First-principles data

MgTe (P42/mnm), (100) surface, 15.5 Å film by WC (remark: doubtful: it includes the strain energy of another functional's geometry) => γ$_{surf}$ 0.2 J/m²
CdMgTe$_4$Zn$_2$ (P3m1) by vdW-DF2 => calculated E$_g$^dir 0.859 eV
AsGaIn$_2$Sb$_2$ (I-4m2) by HSE06 => calculated E$_g$^dir 0.197 eV
(100) LaSiZn surface (I-4m2), 6.3 Å film by r2SCAN => DOS near E$_F$ (about ±0.2 eV) 0.792 states/eV per atom
(110) MnNbRuTi surface (F-43m), 6.5 Å film by PBEsol => DOS near E$_F$ (about ±0.2 eV) 0.948 states/eV per atom, electron spin polarization in an energy window around E$_F$ -32.27 %, highest spin magnetic moment among all atomic sites 2.134 μB
MgBeSe2 (Cm) by PBEsol (remark: doubtful) => effective mass of electrons 0.43 m₀
BaIrPtO6 (P312), neutral Ba interstitial, 27-atom cell by r2SCAN => largest displacement magnitude among host-lattice atoms 0.453 angstrom
(100) CuNi$_4$Sn surface (C2/m), 11.5 Å film by r2SCAN => γ$_{surf}$ 2.2 J/m²
(110) La$_2$MgO$_4$ surface (Cmce), 10.0 Å film by HSE06 => calculated E$_g$^dir 4.412 eV
Al$_3$As$_2$Ga$_5$N$_6$ (P3m1), neutral As-on-Ga antisite defect ($\mathrm{As_{Ga}}$) (site 5 of 5), 48-atom cell, from the pure elements by HSE06 (remark: doubtful: it includes the strain energy of another functional's geometry) => formation enthalpy 3.2 eV
CaMg$_2$Sr$_7$Zn$_6$ (Fmm2) by PBEsol => DOS near E$_F$ (about ±0.4 eV) 0.755 states/eV per atom, mixing energy relative to Sr$_4$MgZn$_3$ and Ca$_4$MgZn$_3$ in the I4/mmm structure 3.786 meV atom⁻¹
Pt$_4$TaZn$_3$ (P4/mmm) by MS-B86bl => DOS near E$_F$ (about ±0.4 eV) 0.346 states/eV per atom
BrSbSr$_2$ (I4$_1$/amd) by HSE06 => calculated bandgap energy 1.7 eV
(11-20) AuFePt$_2$ surface (R-3m), 5.5 Å film by HSE06 => calculated bandgap energy 0.0 eV
Ca$_3$PtSr (Pm-3m) by PBEsol => DOS near E$_F$ (about ±0.4 eV) 0.661 states/eV per atom, G$_{VRH}$ 17.01 GPa, Hill-averaged Young's modulus 43.01 GPa, elastic tensor component C$_{11}$ 62.52 GPa, elastic tensor component C$_{12}$ 14.32 GPa, elastic tensor component C$_{44}$ 13.43 GPa
HfSeTe (Cm), sheet, 1 layer by rVV10 => WF 4.9 eV
Ni$_2$YZn$_4$ (I4/mmm) by PBEsol => DOS near E$_F$ (about ±0.2 eV) 0.487 states/eV per atom, G$_{VRH}$ 53.88 GPa, Hill-averaged Young's modulus 140.9 GPa, elastic tensor component C$_{11}$ 189.3 GPa, elastic tensor component C$_{12}$ 119.3 GPa, elastic tensor component C$_{13}$ 55.36 GPa
B$_4$Ta$_3$ (Immm), S substitutional on B ($\mathrm{S_{B}}$) (3-fold site), 1 in 20 by optPBE-vdW => DOS near E$_F$ (about ±0.4 eV) 0.310 states/eV per atom
(100) Ag$_3$CsSe$_2$ surface (C2/m), 22.8 Å film by PBEsol => calculated bandgap energy 0.0 eV
Ag$_2$Cl$_6$InNa (R3), Cd substitutional on In ($\mathrm{Cd_{In}}$), 25% Cd by PBEsol (remark: doubtful) => net magnetic moment of the simulation cell (spin only) 0.185 μB, highest spin magnetic moment among all atomic sites 0.023 μB
HfPd9Sn2 (P4/mmm) by r2SCAN+D3(BJ)-ATM => DOS near E$_F$ (about ±0.4 eV) 0.224 states/eV per atom
Al$_2$InN$_3$ (Cc), neutral N-site vacancy ($\mathrm{V_{N}}$) (site 2 of 3), 36-atom cell by r2SCAN => average outward displacement of the defect's nearest neighbors 0.018 angstrom, largest displacement magnitude among host-lattice atoms 0.316 angstrom
La$_2$MgO$_6$Zr (P2$_1$/c), Hf substitutional on Zr ($\mathrm{Hf_{Zr}}$), 1 in 4 by r2SCAN (remark: doubtful) => energy of substitution -0.3 eV
Ba$_2$F$_{12}$HfZr (C222) by r2SCAN (remark: doubtful: two programs disagree under PBEsol) => effective mass of electrons 8.31 m₀
ZrTi4Ir (C2/m), (100) surface, 12.1 Å film by HSE03 => WF 3.5 eV
CNZr$_3$ (R3m), Ti substitutional on Zr ($\mathrm{Ti_{Zr}}$) (next to 3 N), 1 in 21 by r2SCAN+D3(BJ) => energy of substitution 0.0 eV
(11-20) BPt$_2$Yb surface (P6$_2$22), 3.6 Å film by HSE06 (remark: doubtful: it includes the strain energy of another functional's geometry) => γ$_{surf}$ 1.4 J/m²
BaO$_6$RhSb (P312) by optB88-vdW => highest spin magnetic moment among all atomic sites 0.968 μB
V$_4$WZr (F-43m), neutral vanadium-on-Zr antisite defect, 24-atom cell by r2SCAN => DOS near E$_F$ (about ±0.4 eV) 1.209 states/eV per atom
(11-20) iridium(III) fluoride surface (R-3c), 9.9 Å film by HSE06 => calculated E$_g$^dir 2.182 eV
STe$_2$Zn$_3$ (C222), Al substitutional on Zn ($\mathrm{Al_{Zn}}$) (next to 4 Te), 1 in 12 by r2SCAN+D3(BJ) (remark: doubtful) => net magnetic moment of the simulation cell (spin only) 0.176 μB, highest spin magnetic moment among all atomic sites 0.031 μB
silver aluminium oxide (Pna2$_1$), Co substitutional on Al ($\mathrm{Co_{Al}}$), 1 in 8 by HSE06 => energy of substitution 4.9 eV